Simulation summary

[scalar-relativistic CCSD(T)] neutral In atom interacting with a neutral Cs atom in vacuum, lowest-lying state found, unrestricted orbitals (remark: unlike r2SCAN's): net number of unpaired spins (0.6 Å apart) = 2, net number of unpaired spins (0.7 Å apart) = 4
[scalar-relativistic r2SCAN] neutral Mn atom interacting with a neutral Hf atom in vacuum, lowest-lying state found, unrestricted orbitals (remark: spin-contaminated, so the true ground state's may differ): net number of unpaired spins (1.6 Å apart) = 1, net number of unpaired spins (1.8 Å apart) = 1, net number of unpaired spins (2 Å apart) = 3
[scalar-relativistic MP2] neutral Ge atom interacting with a neutral Zr atom in vacuum, lowest-lying state found, unrestricted orbitals (remark: less sure, as one determinant describes the pair poorly; unlike r2SCAN's): net number of unpaired spins (1.4 Å apart) = 0.00
[scalar-relativistic LDA] neutral Ni atom interacting with a neutral Tc atom in vacuum, lowest-lying state found, unrestricted orbitals (remark: unlike r2SCAN's): net number of unpaired spins (0.6 Å apart) = 1, net number of unpaired spins (0.9 Å apart) = 1, net number of unpaired spins (1 Å apart) = 1, net number of unpaired spins (1.3 Å apart) = 1
[scalar-relativistic CCSD(T)] neutral He atom interacting with a neutral Zr atom in vacuum, lowest-lying state found, unrestricted orbitals (remark: unlike r2SCAN's): net number of unpaired spins (2 Å apart) = 2, net number of unpaired spins (2.2 Å apart) = 2, net number of unpaired spins (2.4 Å apart) = 2
[scalar-relativistic LDA] neutral Ca atom interacting with a neutral Ta atom in vacuum, lowest-lying state found, unrestricted orbitals (remark: unlike r2SCAN's): net number of unpaired spins (1.6 Å apart) = 1, net number of unpaired spins (1.8 Å apart) = 1
[scalar-relativistic r2SCAN] neutral Se atom interacting with a neutral Mo atom in vacuum, lowest-lying state found, unrestricted orbitals (remark: spin-contaminated, so the true ground state's may differ): net number of unpaired spins (0.3 Å apart) = 0.00, net number of unpaired spins (1.2 Å apart) = 0.00, net number of unpaired spins (1.4 Å apart) = 0.00, net number of unpaired spins (1.5 Å apart) = 0.00, net number of unpaired spins (1.6 Å apart) = 0.00
[scalar-relativistic r2SCAN] an isolated pair of neutral As and Bi atoms, lowest electronic state found, spin-unrestricted: net number of unpaired spins (0.35 Å apart) = 0.00, net number of unpaired spins (0.4 Å apart) = 2, net number of unpaired spins (0.45 Å apart) = 4, net number of unpaired spins (0.6 Å apart) = 2, net number of unpaired spins (0.7 Å apart) = 0.00, net number of unpaired spins (0.8 Å apart) = 0.00
[scalar-relativistic PBE0] an isolated pair of neutral O and Ge atoms, lowest electronic state found, spin-unrestricted (remark: unlike r2SCAN's): net number of unpaired spins (0.5 Å apart) = 0.00
[scalar-relativistic r2SCAN] neutral Kr atom interacting with a neutral Sn atom in vacuum, lowest-lying state found, unrestricted orbitals: net number of unpaired spins (1.3 Å apart) = 2, net number of unpaired spins (1.4 Å apart) = 2, net number of unpaired spins (1.5 Å apart) = 2, net number of unpaired spins (1.6 Å apart) = 2, net number of unpaired spins (1.8 Å apart) = 2, net number of unpaired spins (2 Å apart) = 2
[scalar-relativistic r2SCAN] neutral P atom interacting with a neutral Pt atom in vacuum, lowest-lying state found, unrestricted orbitals: net number of unpaired spins (0.6 Å apart) = 1, net number of unpaired spins (0.7 Å apart) = 1, net number of unpaired spins (0.8 Å apart) = 1, net number of unpaired spins (0.9 Å apart) = 3, net number of unpaired spins (1 Å apart) = 3, net number of unpaired spins (1.1 Å apart) = 3
[scalar-relativistic r2SCAN] an isolated pair of neutral Ti and Sn atoms, lowest electronic state found, spin-unrestricted: net number of unpaired spins (1.2 Å apart) = 2, net number of unpaired spins (1.3 Å apart) = 2, net number of unpaired spins (1.4 Å apart) = 2, net number of unpaired spins (1.5 Å apart) = 2, net number of unpaired spins (1.6 Å apart) = 2, net number of unpaired spins (1.8 Å apart) = 2
[scalar-relativistic r2SCAN] neutral Mg atom interacting with a neutral Zr atom in vacuum, lowest-lying state found, unrestricted orbitals: net number of unpaired spins (1.1 Å apart) = 4, net number of unpaired spins (1.2 Å apart) = 4, net number of unpaired spins (1.6 Å apart) = 0.00, net number of unpaired spins (2.2 Å apart) = 4, net number of unpaired spins (2.4 Å apart) = 4, net number of unpaired spins (2.6 Å apart) = 4
[scalar-relativistic r2SCAN] an isolated pair of neutral Ne and Br atoms, lowest electronic state found, spin-unrestricted: net number of unpaired spins (2.8 Å apart) = 1
[scalar-relativistic MP2] an isolated pair of neutral In and Bi atoms, lowest electronic state found, spin-unrestricted (remark: unlike r2SCAN's): net number of unpaired spins (2.2 Å apart) = 0.00
[scalar-relativistic MP2] an isolated pair of neutral Tc and Sb atoms, lowest electronic state found, spin-unrestricted (remark: unlike r2SCAN's): net number of unpaired spins (1.1 Å apart) = 0.00, net number of unpaired spins (1.2 Å apart) = 0.00, net number of unpaired spins (1.8 Å apart) = 0.00, net number of unpaired spins (2 Å apart) = 0.00, net number of unpaired spins (2.2 Å apart) = 0.00, net number of unpaired spins (2.4 Å apart) = 2